Relaxed structures from a DFT study of Pt on Si's site next to interstitial Li in Si (Fd-3m)

They can include metastable forms, forms that only their symmetry keeps from distorting, and reference structures, such as a clean host or a free molecule. Many lattices were held, and may come from another functional. Learned potentials proposed many of the starting structures, and made any amorphous part.

A supercell with the defect (1 Li, 1 Pt and 215 Si atoms, charge -1, net moment 2 μB), relaxed in r2SCAN:
217
Lattice="16.3327 0 0 0 0 16.3327 0 -16.3327 0" pbc="T T T"
Si 6.137 -15.653 0.672
Si 11.57 -15.655 0.666
Si 0.71 -15.629 0.71
Si 3.408 -12.93 0.677
Si 8.854 -12.935 0.673
Si 14.286 -12.934 0.675
Si 0.682 -10.212 0.68
Si 6.126 -10.213 0.679
Si 11.57 -10.212 0.679
Si 3.405 -7.488 0.681
Si 8.842 -7.495 0.683
Si 14.292 -7.492 0.684
Si 0.683 -4.766 0.681
Si 6.127 -4.762 0.678
Si 3.407 -2.043 0.677
Si 8.841 -2.037 0.686
Si 14.29 -2.048 0.692
Si 11.537 -4.841 0.757
Si 4.771 -14.294 2.033
Si 10.215 -14.297 2.035
Si 15.647 -14.283 2.047
Si 2.045 -11.57 2.039
Si 7.491 -11.574 2.035
Si 12.932 -11.57 2.041
Si 10.21 -8.852 2.042
Si 15.656 -8.851 2.042
Si 4.767 -8.849 2.041
Si 2.044 -6.127 2.043
Si 7.486 -6.125 2.041
Si 4.766 -3.403 2.042
Si 15.656 -3.406 2.045
Si 2.053 -0.688 2.05
Si 7.481 -0.685 2.048
Si 12.925 -0.676 2.04
Si 12.933 -6.164 2.08
Si 10.195 -3.402 2.054
Si 3.41 -15.651 3.402
Si 8.847 -15.652 3.399
Si 14.291 -15.656 3.404
Si 0.683 -12.928 3.404
Si 6.126 -12.931 3.398
Si 11.57 -12.933 3.4
Si 3.404 -10.209 3.403
Si 8.847 -10.212 3.4
Si 14.291 -10.209 3.404
Si 0.68 -7.487 3.404
Si 6.125 -7.486 3.403
Si 11.565 -7.505 3.423
Si 3.403 -4.763 3.404
Si 8.839 -4.765 3.412
Si 14.289 -4.767 3.408
Si 0.682 -2.044 3.408
Si 6.119 -2.039 3.407
Si 11.568 -2.043 3.405
Si 2.044 -14.292 4.761
Si 7.486 -14.29 4.76
Si 12.93 -14.291 4.764
Si 4.766 -11.57 4.762
Si 10.21 -11.569 4.76
Si 15.654 -11.569 4.763
Si 2.042 -8.848 4.764
Si 7.488 -8.847 4.762
Si 12.931 -8.85 4.767
Si 4.764 -6.125 4.764
Si 10.206 -6.125 4.768
Si 15.654 -6.124 4.767
Si 2.044 -3.403 4.769
Si 7.481 -3.4 4.768
Si 12.929 -3.402 4.767
Si 4.761 -0.681 4.766
Si 10.207 -0.678 4.763
Si 15.653 -0.682 4.767
Si 0.683 -15.651 6.125
Si 11.567 -15.65 6.127
Si 6.119 -15.649 6.12
Si 3.402 -12.93 6.124
Si 8.845 -12.928 6.12
Si 14.291 -12.928 6.124
Si 0.68 -10.208 6.126
Si 6.125 -10.207 6.124
Si 11.567 -10.196 6.114
Si 3.402 -7.485 6.125
Si 8.843 -7.484 6.128
Si 14.289 -7.485 6.127
Si 0.678 -4.761 6.129
Si 6.122 -4.762 6.128
Si 11.565 -4.762 6.128
Si 3.403 -2.038 6.129
Si 8.845 -2.039 6.127
Si 14.287 -2.04 6.129
Si 4.761 -14.29 7.487
Si 10.205 -14.282 7.481
Si 15.651 -14.294 7.486
Si 2.04 -11.57 7.486
Si 7.486 -11.567 7.485
Si 12.929 -11.542 7.459
Si 4.764 -8.845 7.485
Si 10.207 -8.843 7.485
Si 15.653 -8.845 7.485
Si 2.042 -6.121 7.486
Si 7.485 -6.12 7.489
Si 12.928 -6.123 7.486
Si 4.767 -3.398 7.49
Si 10.212 -3.393 7.492
Si 15.65 -3.4 7.491
Si 2.04 -0.682 7.488
Si 7.48 -0.673 7.478
Si 12.929 -0.677 7.491
Si 3.399 -15.652 8.85
Si 8.841 -15.651 8.837
Si 0.678 -12.931 8.849
Si 6.123 -12.929 8.847
Si 11.568 -12.884 8.803
Si 3.402 -10.208 8.846
Si 8.843 -10.202 8.847
Si 14.291 -10.206 8.845
Si 0.682 -7.487 8.844
Si 6.122 -7.482 8.847
Si 11.566 -7.483 8.849
Si 3.403 -4.759 8.846
Si 8.85 -4.759 8.85
Si 14.287 -15.643 8.852
Si 14.282 -4.757 8.851
Si 0.668 -2.028 8.851
Si 6.133 -2.04 8.853
Si 11.567 -2.032 8.86
Si 12.918 -14.228 10.146
Si 2.035 -14.295 10.214
Si 7.489 -14.286 10.204
Si 4.762 -11.569 10.208
Si 10.205 -11.563 10.201
Si 15.651 -11.567 10.21
Si 2.044 -8.845 10.207
Si 7.483 -8.842 10.208
Si 12.929 -8.846 10.207
Si 4.767 -6.116 10.209
Si 10.211 -6.118 10.213
Si 15.646 -6.129 10.199
Si 2.041 -3.391 10.199
Si 7.51 -3.386 10.221
Si 12.939 -3.385 10.224
Si 4.767 -0.678 10.209
Si 15.625 -0.692 10.226
Si 10.228 -0.635 10.207
Si 11.622 -15.577 11.495
Si 0.708 -4.794 11.545
Si 6.135 -15.654 11.569
Si 0.658 -15.649 11.569
Si 3.401 -12.932 11.57
Si 8.84 -12.919 11.569
Si 14.289 -12.934 11.561
Si 0.685 -10.208 11.567
Si 6.119 -10.202 11.569
Si 11.569 -10.209 11.568
Si 3.41 -7.487 11.567
Si 8.844 -7.482 11.57
Si 14.291 -7.487 11.572
Si 6.134 -4.757 11.569
Si 11.567 -4.75 11.573
Si 3.4 -2.038 11.571
Si 8.891 -2.027 11.576
Si 14.219 -1.973 11.607
Si 4.769 -14.293 12.927
Si 10.229 -14.289 12.886
Si 15.626 -14.305 12.944
Si 2.043 -11.57 12.933
Si 7.481 -11.559 12.925
Si 12.932 -11.573 12.927
Si 4.762 -8.847 12.933
Si 10.209 -8.846 12.928
Si 15.655 -8.85 12.929
Si 2.053 -6.135 12.935
Si 7.48 -6.13 12.936
Si 12.925 -6.122 12.926
Si 4.768 -3.398 12.928
Si 15.671 -3.424 12.856
Si 2.032 -0.672 12.924
Si 7.506 -0.68 12.926
Pt 12.773 -0.669 12.918
Si 10.226 -3.403 12.962
Si 14.218 -15.689 14.219
Si 3.404 -15.655 14.289
Si 8.892 -15.662 14.273
Si 0.673 -12.933 14.28
Si 6.136 -12.937 14.289
Si 11.571 -12.943 14.281
Si 3.406 -10.213 14.289
Si 8.849 -10.21 14.29
Si 14.292 -10.213 14.29
Si 0.683 -7.493 14.293
Si 6.121 -7.491 14.291
Si 11.57 -7.488 14.293
Si 3.407 -4.762 14.29
Si 8.842 -4.769 14.286
Si 14.292 -4.776 14.298
Si 11.603 -2.097 14.346
Li 14.243 -2.051 14.3
Si 0.677 -2.04 14.291
Si 6.136 -2.039 14.286
Si 2.046 -14.282 15.642
Si 7.513 -14.307 15.634
Si 12.943 -14.307 15.634
Si 4.772 -11.574 15.647
Si 10.217 -11.576 15.642
Si 4.771 -0.681 15.647
Si 15.655 -11.573 15.651
Si 2.047 -8.852 15.653
Si 7.485 -8.851 15.651
Si 12.933 -8.85 15.651
Si 4.766 -6.125 15.652
Si 10.196 -6.137 15.652
Si 15.657 -6.13 15.655
Si 12.861 -3.499 15.747
Si 2.041 -3.402 15.65
Si 7.491 -3.403 15.652
Si 10.227 -0.712 15.652
Si 15.669 -0.605 15.673

A supercell with the defect (1 Li, 1 Pt and 63 Si atoms, charge -1, net moment 2 μB), relaxed in r2SCAN:
65
Lattice="10.8884 0 0 0 0 10.8885 0 -10.8885 0" pbc="T T T"
Si 0.744 -10.145 0.618
Si 6.108 -10.208 0.683
Si 3.405 -7.493 0.681
Si 8.834 -7.482 0.684
Si 0.675 -4.752 0.687
Si 6.156 -4.784 0.658
Si 3.335 -1.956 0.705
Si 8.883 -2.03 0.693
Si 10.231 -8.849 2.006
Si 2.04 -6.125 2.033
Si 4.783 -3.415 1.969
Pt 1.887 -0.679 2.037
Si 7.495 -0.67 2.031
Si 4.749 -8.86 2.058
Si 7.482 -6.13 2.064
Si 10.222 -3.402 2.077
Si 3.334 -10.234 3.313
Si 8.886 -10.223 3.392
Si 0.682 -7.496 3.4
Si 6.122 -7.499 3.396
Si 3.4 -4.773 3.407
Si 8.843 -4.766 3.395
Li 3.355 -2.05 3.409
Si 6.133 -2.038 3.398
Si 0.691 -2.089 3.451
Si 2.054 -8.865 4.747
Si 7.508 -8.854 4.739
Si 4.771 -6.132 4.762
Si 10.201 -6.132 4.752
Si 1.962 -3.484 4.843
Si 7.493 -3.403 4.764
Si 10.224 -0.716 4.767
Si 4.781 -0.609 4.775
Si 0.678 -10.213 6.115
Si 6.154 -10.186 6.144
Si 3.395 -7.49 6.124
Si 8.846 -7.492 6.12
Si 6.124 -4.762 6.122
Si 3.398 -2.047 6.133
Si 8.84 -2.033 6.128
Si 0.642 -4.819 6.181
Si 4.761 -8.844 7.487
Si 10.21 -8.85 7.481
Si 2.031 -6.135 7.497
Si 7.486 -6.123 7.484
Si 4.769 -3.402 7.492
Si 10.199 -3.391 7.494
Si 2.04 -0.674 7.486
Si 7.481 -0.701 7.492
Si 8.834 -10.209 8.843
Si 0.673 -7.47 8.833
Si 6.123 -7.487 8.848
Si 3.404 -10.209 8.854
Si 3.393 -4.762 8.851
Si 8.844 -4.759 8.853
Si 0.679 -2.038 8.856
Si 6.118 -2.033 8.859
Si 2.042 -8.802 10.164
Si 7.479 -8.849 10.212
Si 4.761 -6.125 10.205
Si 10.208 -6.119 10.212
Si 2.051 -3.386 10.225
Si 7.506 -3.376 10.211
Si 4.748 -0.696 10.223
Si 10.229 -0.643 10.21

A supercell with the defect (1 Li, 1 Pt and 63 Si atoms, charge -1, net moment 2 μB), relaxed in HSE06:
65
Lattice="10.8884 0 0 0 0 10.8885 0 -10.8885 0" pbc="T T T"
Si 0.748 -10.142 0.614
Si 6.108 -10.208 0.684
Si 3.405 -7.491 0.681
Si 8.834 -7.482 0.686
Si 0.675 -4.751 0.688
Si 6.157 -4.783 0.657
Si 3.332 -1.955 0.707
Si 8.886 -2.028 0.694
Si 10.233 -8.85 2.003
Si 2.04 -6.124 2.034
Si 4.783 -3.414 1.966
Pt 1.879 -0.681 2.039
Si 7.496 -0.67 2.031
Si 4.748 -8.861 2.059
Si 7.482 -6.131 2.063
Si 10.223 -3.402 2.079
Si 3.331 -10.238 3.313
Si 8.888 -10.224 3.391
Si 0.682 -7.497 3.399
Si 6.12 -7.5 3.397
Si 3.402 -4.773 3.406
Si 8.841 -4.767 3.396
Li 3.356 -2.056 3.4
Si 6.131 -2.039 3.397
Si 0.694 -2.098 3.461
Si 2.054 -8.865 4.745
Si 7.509 -8.855 4.738
Si 4.772 -6.131 4.763
Si 10.201 -6.133 4.752
Si 1.968 -3.489 4.848
Si 7.491 -3.403 4.764
Si 10.224 -0.717 4.768
Si 4.78 -0.61 4.77
Si 0.677 -10.213 6.114
Si 6.153 -10.187 6.142
Si 3.394 -7.49 6.123
Si 8.845 -7.493 6.12
Si 6.123 -4.762 6.124
Si 3.399 -2.047 6.131
Si 8.838 -2.033 6.13
Si 0.642 -4.822 6.184
Si 4.762 -8.844 7.485
Si 10.209 -8.849 7.481
Si 2.035 -6.136 7.498
Si 7.487 -6.123 7.484
Si 4.769 -3.4 7.492
Si 10.199 -3.39 7.494
Si 2.04 -0.673 7.485
Si 7.48 -0.698 7.494
Si 8.834 -10.209 8.844
Si 0.671 -7.469 8.833
Si 6.122 -7.487 8.848
Si 3.405 -10.208 8.852
Si 3.393 -4.76 8.852
Si 8.843 -4.759 8.854
Si 0.679 -2.037 8.856
Si 6.117 -2.032 8.861
Si 2.045 -8.798 10.16
Si 7.479 -8.848 10.211
Si 4.762 -6.123 10.205
Si 10.207 -6.118 10.213
Si 2.05 -3.384 10.225
Si 7.507 -3.375 10.213
Si 4.748 -0.694 10.224
Si 10.232 -0.641 10.21

A supercell with the defect (1 Li, 1 Pt and 63 Si atoms, charge -1, net moment 2 μB), relaxed in PBEsol:
65
Lattice="10.8884 0 0 0 0 10.8885 0 -10.8885 0" pbc="T T T"
Si 0.745 -10.138 0.611
Si 6.109 -10.208 0.683
Si 3.407 -7.495 0.683
Si 8.829 -7.479 0.685
Si 0.675 -4.755 0.689
Si 6.157 -4.783 0.651
Si 8.887 -2.03 0.697
Si 3.334 -1.939 0.712
Si 10.229 -8.85 2.005
Si 2.04 -6.128 2.035
Si 4.78 -3.413 1.965
Pt 1.876 -0.675 2.035
Si 7.494 -0.671 2.032
Si 4.753 -8.86 2.059
Si 7.479 -6.125 2.07
Si 10.227 -3.401 2.078
Si 3.335 -10.24 3.298
Si 8.89 -10.227 3.391
Si 0.685 -7.503 3.401
Si 6.123 -7.5 3.4
Si 3.398 -4.77 3.407
Si 8.844 -4.764 3.394
Si 0.695 -2.089 3.449
Li 3.355 -2.054 3.416
Si 6.129 -2.04 3.4
Si 2.058 -8.876 4.745
Si 7.512 -8.855 4.735
Si 10.2 -6.134 4.748
Si 4.77 -6.131 4.761
Si 1.959 -3.489 4.849
Si 7.494 -3.404 4.764
Si 10.229 -0.717 4.765
Si 4.78 -0.604 4.774
Si 0.678 -10.215 6.117
Si 6.156 -10.18 6.145
Si 3.394 -7.491 6.123
Si 8.845 -7.492 6.12
Si 6.123 -4.761 6.122
Si 3.397 -2.046 6.13
Si 8.842 -2.033 6.125
Si 0.632 -4.822 6.183
Si 4.761 -8.843 7.489
Si 10.21 -8.85 7.481
Si 2.025 -6.131 7.493
Si 7.485 -6.122 7.482
Si 4.768 -3.401 7.491
Si 10.198 -3.387 7.495
Si 2.04 -0.675 7.489
Si 7.48 -0.708 7.487
Si 8.829 -10.209 8.839
Si 0.671 -7.469 8.832
Si 6.125 -7.488 8.849
Si 3.407 -10.212 8.856
Si 3.392 -4.761 8.853
Si 8.843 -4.759 8.852
Si 0.683 -2.04 8.862
Si 6.119 -2.037 8.859
Si 2.047 -8.798 10.158
Si 7.478 -8.849 10.211
Si 4.761 -6.127 10.204
Si 10.207 -6.119 10.212
Si 2.054 -3.384 10.237
Si 7.509 -3.373 10.212
Si 4.752 -0.697 10.224
Si 10.228 -0.642 10.21

A supercell with the defect (1 Li, 1 Pt and 63 Si atoms, charge -1, net moment 2 μB), relaxed in RPBE:
65
Lattice="10.8884 0 0 0 0 10.8885 0 -10.8885 0" pbc="T T T"
Si 0.736 -10.129 0.602
Si 6.108 -10.208 0.684
Si 3.407 -7.492 0.683
Si 8.829 -7.479 0.685
Si 0.675 -4.753 0.687
Si 6.159 -4.784 0.653
Si 3.337 -1.955 0.706
Si 8.887 -2.028 0.695
Si 10.229 -8.847 2.004
Si 2.04 -6.126 2.035
Si 4.783 -3.416 1.966
Pt 1.869 -0.675 2.033
Si 7.495 -0.671 2.032
Si 4.751 -8.861 2.059
Si 7.48 -6.128 2.068
Si 10.226 -3.402 2.078
Si 3.337 -10.235 3.312
Si 8.89 -10.225 3.39
Si 0.684 -7.499 3.4
Si 6.122 -7.5 3.398
Si 3.401 -4.772 3.407
Si 8.843 -4.764 3.394
Li 3.354 -2.055 3.414
Si 6.13 -2.039 3.399
Si 0.691 -2.1 3.462
Si 2.056 -8.869 4.746
Si 7.511 -8.855 4.736
Si 10.2 -6.134 4.749
Si 4.771 -6.132 4.762
Si 7.493 -3.403 4.764
Si 10.227 -0.717 4.767
Si 4.782 -0.605 4.775
Si 1.964 -3.494 4.853
Si 0.678 -10.213 6.116
Si 6.158 -10.181 6.145
Si 3.394 -7.49 6.123
Si 8.845 -7.492 6.12
Si 6.124 -4.761 6.122
Si 3.4 -2.047 6.131
Si 8.841 -2.033 6.127
Si 0.635 -4.825 6.186
Si 10.209 -8.85 7.481
Si 4.761 -8.843 7.487
Si 2.03 -6.135 7.496
Si 7.486 -6.123 7.483
Si 4.77 -3.402 7.492
Si 10.198 -3.388 7.495
Si 2.04 -0.674 7.487
Si 7.479 -0.705 7.49
Si 8.83 -10.209 8.84
Si 0.671 -7.469 8.831
Si 6.124 -7.487 8.848
Si 3.407 -10.211 8.853
Si 3.393 -4.762 8.851
Si 8.844 -4.759 8.853
Si 0.682 -2.037 8.859
Si 6.118 -2.035 8.86
Si 2.049 -8.795 10.156
Si 7.478 -8.849 10.212
Si 4.761 -6.125 10.204
Si 10.207 -6.119 10.213
Si 2.053 -3.386 10.229
Si 7.509 -3.373 10.212
Si 4.75 -0.697 10.225
Si 10.227 -0.641 10.208
